DFT results

When the elemental manganese(111) surface in #225 (18.2 Å slab) is calculated with PBE (remark: doubtful), the average DOS within approximately ±0.2 eV of the Fermi level is 1.385 states/eV per atom. When the SnPb2Ge3(100) surface in #119 (9.0 Å slab) is calculated with PET-OMat-S (machine-learned potential), the surface energy per unit area is 0.51 J/m2. We ran r2SCAN on TaWN2 in #8 and found that its average DOS within approximately ±0.2 eV of the Fermi level is 0.495 states/eV per atom. We ran r2SCAN on the (11-20) surface of Pt2NiCuAl5 in P3m1 (4.0 Å film) and found that its theoretical bandgap is 0.00 eV. We ran PBE on the Ta3Ge4Si2(001) surface in #21 (20.0 Å slab) (remark: doubtful: it includes the strain energy of another functional's geometry) and found that its surface energy per unit area is 1.67 J/m2. When a (100) slab of FeCo2Ni2 (~11 Å thick, indexed on the ordered crystal's axes) is calculated with PBEsol, the net magnetic moment μ is 1.48 μB/atom. We ran r2SCAN on the In2AlAs2Sb(010) surface in #44 (6.4 Å slab) and found that its nearest-neighbor distance averaged over all atoms is 2.611 Å, its film thickness (nucleus to nucleus) is 4.946 Å and its minimum nearest-neighbour distance is 2.502 Å. When an isolated sheet of GeGaSbTe4 in #160 (2-layer) is calculated with rVV10, the cleavage energy Ecl is 0.53 J/m2.